| Compound | Symmetry | Method | Heat of formation [eV/atom] |
|---|---|---|---|
| In2Sc4O9 | P-3c1 | HSE06 | -2.99 |
| HfAs2O7 | P6_3/m | HSE06 | -1.98 |
| ZnSiSbAs | Cc | HSE06 | -0.14 |
| Y6CaO6N2 | Fm-3m | r2SCAN | -3.01 |
| CuAlS2 | P-4m2 | r2SCAN | -0.96 |
| Al2CoFeMnB2 | P2/m | r2SCAN | -0.40 |
| TiHgCu2Se4 | P-42m | r2SCAN | -0.66 |
| BiPb3Te2 | P-3m1 | r²SCAN+rVV10 | -0.23 |